First-principles data

Calculations on gaseous Ir(O2CH)3 (name: tris(formato)iridium) with r2SCAN-D4//ωB97X-D3(BJ) (remark: not checked against measurements) yield a vertical IP of 8.48 eV, a first adiabatic ionization energy of 8.39 eV, an adiabatic electron affinity (EA_a) of 1.72 eV and a VDE of the anion of 3.13 eV.
With B2GP-PLYP-D3(BJ)//ωB97X-D3(BJ), we obtain for dissociative electron attachment to gas-phase HfI₂ yielding HfI⁻ + I (remark: not checked against measurements; includes a large, rough spin-orbit shift) a minimum energy thermochemically required for the reaction at 0 K of 3.11 eV.
With scalar-relativistic r2SCAN, we obtain for an isolated system of one neutral hydrogen atom and one neutral neon atom (lowest electronic state found, spin-unrestricted) a number of spin-up minus spin-down electrons with the atoms 1.2 Å apart of 1, a number of spin-up minus spin-down electrons with the atoms 1.3 Å apart of 1, a number of spin-up minus spin-down electrons with the atoms 1.4 Å apart of 1, a number of spin-up minus spin-down electrons with the atoms 1.5 Å apart of 1, a number of spin-up minus spin-down electrons with the atoms 1.6 Å apart of 1 and a number of spin-up minus spin-down electrons with the atoms 1.8 Å apart of 1.
Calculations on the first transition state in the aqueous cleavage of the Si-N bond of Si(OH)3-NHSiH3 (a cluster model of silicon nitride) by H3PO4 (3 further explicit waters, etchant at 1 mol/L, associative path; at this point: Si-O forms) with B3LYP-D4/C-PCM yield a Si(central)–N(leaving) bond length of 1.840 Å, an unsigned wavenumber of the imaginary mode of 50 cm⁻¹, a r(Si–O, forming) of 2.851 Å and a forming bond–leaving group bond angle of 169 °.
Calculations on an isolated Cu adatom on the clean (001) surface of tetragonal β-Mo₂N-type W₂N with rev-vdW-DF2 (remark: the surface is metastable, as it has a lower form) yield a shortest distance to an W atom at the most stable adsorption site of 2.63 Å, a Δz from the clean surface's topmost atom, at the most stable binding site of 1.31 Å, a Bader charge at the lowest-energy site of -0.30 e and an adatom local spin magnetic moment, magnitude, by Hirshfeld analysis at the energetically most favorable site of 0.00 μB.
With ωB97M-V/SMD//B3LYP-D4, we obtain for the sixth transition state in the aqueous cleavage of the Si-N bond of Si(NH2)2F-NHSiH3 (a cluster model of silicon nitride) by H2SO4 (3 further explicit waters, etchant at 1 mol/L, its parts already together, associative path; at this point: 3 H transfers) a Si–N(leaving group) Wiberg bond index of 0.61, a q_IAO(central Si) of 1.78 e and an IAO charge q(N) of the leaving atom of -1.14 e.
Calculations on tetragonal tin monophosphide with PBEsol + Boltzmann transport (remark: the same calculation in r2SCAN missed its lab check) yield a ρph along the a axis at 373 K of 7.16 micro-ohm cm, a phonon-limited electrical resistivity along c at 373 K of 36.2 micro-ohm cm and a direction-averaged phonon-limited resistivity at 373 K of 9.78 micro-ohm cm.
Calculations on TiF₄* → TiF₃* + F* on Si-terminated C54-TiSi₂(111) with 17.6 Ti/nm² preadsorbed (1.36 nm² cell) with optB88-vdW//rev-vdW-DF2 (remark: the same calculation in rev-vdW-DF2 missed its lab check on clean surfaces' barriers; the program warned about an electronic state; the saddle has no imaginary mode on a rigid slab) yield a forward activation barrier from the adsorbed reactant of 0.10 eV.
With LAK on r2SCAN geometries, we obtain for an O atom (bonded to 2 In and 1 Ga; 3.28 Å from the defect) at an O vacancy holding one H (charge -1; as H on metal; the missing O was bonded to 2 In and 1 Ga; nearest metals Zn at 1.7 Å, In at 2.0 Å, In at 2.5 Å, Zn at 3.0 Å and Ga at 3.5 Å) in a-InGaZnO₄ (cooling rate 270 K/ps) (remark: such values missed their lab check; a learned potential made the glass; it may ionize in a larger cell; metals trap two of the electrons, and in HSE06 such forms are almost never as stable as charge +1) a C_Q(¹⁷O) of 5.21 MHz.
With r²SCAN, we obtain for an O atom (bonded to 3 In; 2.86 Å from the defect) at interstitial H (charge +1; as a hydroxyl; nearest metals Ga at 2.4 Å, In at 2.7 Å, In at 2.8 Å, Ga at 2.9 Å and Zn at 3.0 Å) in amorphous 2:1:1 indium-gallium-zinc oxide (remark: not checked against measurements; a learned potential made the glass; without the cell's charged background, about 0.2 eV higher per unit of positive charge; with the core hole its sign may differ) an initial-state chemical shift of the O 1s binding energy from its mean in the defect-free film of -0.52 eV and a defect-induced initial-state shift in the O 1s binding energy of the same atom of 0.32 eV.
With HSE06 on r2SCAN geometries, we obtain for an O atom (bonded to 3 Ga; 2.73 Å from the defect) at interstitial H (charge -1; as H on metal; nearest metals Ga at 1.6 Å, Ga at 2.2 Å, Ga at 2.5 Å, Ga at 2.6 Å and Ga at 3.2 Å) in amorphous Ga₂O₃ (remark: such values missed their lab check; a learned potential made the glass; usually not the lowest form at this charge; includes a lasting rearrangement of the glass) a C_Q(¹⁷O) of 3.51 MHz.
Calculations on SiH₂N(CH₃)₂(a) → N(CH₃)₂(a) + SiH₂(a) on the tungsten (110) surface with harmonic transition-state theory on optB88-vdW//rev-vdW-DF2 (remark: the same calculation in rev-vdW-DF2 missed its lab check on barriers) yield a log10 kf(200 °C) in s⁻¹ of 10.0, a log10 kf(300 °C) in s⁻¹ of 10.7, a log10 kf(400 °C) in s⁻¹ of 11.1 and a base-10 logarithm of the per-site reverse rate constant in s⁻¹ at 300 °C and unit coverages of 6.8.